DFT results

r2SCAN+rVV10 run on SnS-type monolayer of SnGeTe2 (Ge and Te above, Sn and Te below), undisplaced configuration, polar-phase lattice constants (remark: not checked against measurements) finished: relative energy (polar phase set to zero) = 129.24 meV per 4-atom cell
r2SCAN+rVV10 run on SnS-type SnGeSeTe monolayer with Ge and Se on top and Sn and Te on the bottom, diagonal polar distortion, relaxed lattice parameters (remark: not checked against measurements; the gap closes away from the polar form, so it's sensitive to the k-mesh) finished: relative energy (polar phase set to zero) = 68.53 meV per 4-atom cell
DFT (LDA) run on SnS-type PbSnSeTe monolayer with Sn and Te on top and Pb and Se on the bottom, undisplaced configuration, polar-phase lattice constants (remark: not checked against measurements; it has no polar well) finished: relative energy (polar phase set to zero) = 0.00 meV per 4-atom cell
r2SCAN+rVV10 run on monolayer SnTe in the SnS structure, at +4% biaxial strain, in a form that is relaxed from a start with the two planes slid opposite ways, and the metals close together between the chalcogens, on the polar form's lattice (remark: not checked against measurements) finished: relative energy (polar phase set to zero) = 159.26 meV per 4-atom cell